According to r2SCAN, interstitial Ag in Ta (P42/mnm) (remark: not checked against measurements) has a solution energy (against bulk Ag) of 4.43 eV.
At the optB86b-vdW on r2SCAN geometries level, the point defect Na_Pt in PtAl2 (Fm-3m, #225) (remark: not checked against measurements) shows a solution energy (against bulk Na and bulk Pt) of 4.52 eV.
At the r2SCAN level, Rh interstitial in a-Si4O5N2 (-1 charge state, Fermi level at the middle of the gap, averaged over supercells using the most stable site in each) (remark: not checked against measurements; a learned potential made the glass) shows a solution energy (against bulk Rh) of 2.19 eV and a solution energy (against a free Rh atom) of -3.21 eV.
At the PBEsol on r2SCAN geometries level, Rh on Ru's site in RuSi (Pm-3m) (rich limits set by the pure elements or spontaneous vacancies, ignoring other compounds) (remark: not checked against measurements) shows a solution energy (Ru-rich, Rh from bulk Rh) of -0.32 eV and a solution energy (Si-rich, Rh from bulk Rh) of -1.24 eV.
At the PBEsol on r2SCAN geometries level, the point defect Sb_N in V2N (P-31m, #162) (energetically preferred site among the inequivalent ones) (remark: not checked against measurements) shows a solution energy (against bulk Sb and N2) of 9.09 eV.
According to optB86b-vdW on r2SCAN geometries, the point defect Rh_Si in NiSi (Pnma, #62) (rich limits from the elemental reference phases or the onset of spontaneous vacancy formation, neglecting secondary compound phases) (remark: not checked against measurements; may not be converged with the cell's size) has a solution energy (Ni-rich, Rh from bulk Rh) of 0.63 eV and a solution energy (Si-rich, Rh from bulk Rh) of 1.61 eV.
At the optB86b-vdW on r2SCAN geometries level, the point defect Ca_Si in NiSi2 (Fm-3m, #225) (remark: not checked against measurements) shows a solution energy (against bulk Ca and bulk Si) of 0.91 eV.
According to PBEsol on r2SCAN geometries, Ge on Ti's site in Ti2AlN (P63/mmc) (remark: not checked against measurements) has a solution energy (against bulk Ge and bulk Ti) of 3.66 eV.
According to PBEsol on r2SCAN geometries, the point defect Au_i in TiB2 (P6/mmm, #191) (remark: not checked against measurements; may not be converged with the cell's size; it pushes an atom of B off its site) has a solution energy (against bulk Au) of 11.22 eV.
At the optB86b-vdW on r2SCAN geometries level, Au on Ti's site in TiTaN2 (I41/amd) (an ordered alloy) (remark: not checked against measurements) shows a solution energy (against bulk Au and bulk Ti) of 7.45 eV.
According to RPBE on rescaled r2SCAN geometries, interstitial Cl in RuO2 (P42/mnm) (most stable site, Cl takes a site of O and pushes that atom out, Cl next to 3 Ru and 8 O, host O displaced off the lattice sites, Cl taken from Cl2 gas) (remark: not checked against measurements; run without spin, though r2SCAN would give the crystal moments) has a solution energy (without zero-point energy) of 5.30 eV and a solution energy (with zero-point energy from r2SCAN) of 5.35 eV.
According to PBEsol on rescaled r2SCAN geometries, the point defect S_i in ZrSi2 (Cmcm, #63) (ground-state site, S source: H2S, by-product: H2) (remark: not checked against measurements) has a solution energy (without zero-point energy) of 3.26 eV and a solution energy (with zero-point energy from r2SCAN) of 3.16 eV.
According to r2SCAN+rVV10 on rescaled r2SCAN geometries, B trapped at a vacancy of N in MoN (Pnma) (B next to 6 Mo, including the vacancy's formation, B taken from B2H6 with release of H2, removed N referred to the pure element) (remark: not checked against measurements; the defect's cell may have distorted, which slightly raises its energy) has a solution energy (without zero-point energy) of 1.39 eV and a solution energy (with zero-point energy from r2SCAN) of 1.07 eV.
At the r2SCAN level, Rh on Ti's site in TiSi (Pnma) (rich limits set by the pure elements or spontaneous vacancies, ignoring other compounds) (remark: not checked against measurements) shows a solution energy (Ti-rich, Rh from bulk Rh) of 1.41 eV and a solution energy (Si-rich, Rh from bulk Rh) of -0.20 eV.
According to PBEsol on r2SCAN geometries, an extra Ni atom in amorphous Al2SiO5 (charge 0, mean over cells' lowest sites) (remark: not checked against measurements; a learned potential made the glass) has a solution energy (against bulk Ni) of 2.26 eV and a solution energy (against a free Ni atom) of -3.20 eV.
According to optB86b-vdW on r2SCAN geometries, the point defect Zr_Ru in RuAl (Pm-3m, #221) (remark: not checked against measurements) has a solution energy (against bulk Zr and bulk Ru) of 0.40 eV.